DFT results

BaSrLa2F10 (I4/mmm) was studied in DFT-PBEsol, where its formation energy equals -4.03 eV atom⁻¹.
Within DFT-HSE06, a gallium atom occupying an arsenic lattice site (4-fold site) in monoclinic CaPdAs2 (P2_1/m) (site fraction 1/16) is found to have a DOS within ~0.4 eV of EF of 0.290 states/eV per atom.
monoclinic Cd4HfSnO8 (P2/m) was studied in DFT-HSE06, where its computed maximum gap around the Fermi energy equals 2.468 eV and its computed electronic gap between occupied and empty levels equals 2.468 eV.
The neutral tin vacancy (site 5 of 5) in orthorhombic CdSn7O8 (Amm2) (32-atom cell, μi = μi(pure element)) was studied in optB88-vdW (remark: doubtful: it includes the strain energy of another functional's geometry), where its E_form equals 3.78 eV.
Within DFT-PBEsol, the (110) surface of Ir2ZnGa (P4/mmm) (6.4 Å film) is found to have a work function φ of 5.04 eV.
tetragonal RbMnSe2 (I-4m2) was studied in PBEsol+DMFT, where its max. long-lived d moment (PM state) equals 3.744 Bohr magnetons and its maximum short-time (τ = 0) d-shell moment equals 3.917 Bohr magnetons.
Within DFT-HSE06, the rhombohedral SnGe4Se4Te(11-20) surface (R3m) (4.0 Å thick layer) is found to have an ionisation energy of 5.23 eV.
Within DFT-HSE06, orthorhombic MgHgS2 (Pmc2_1) is found to have a computed bandgap energy of 2.22 eV.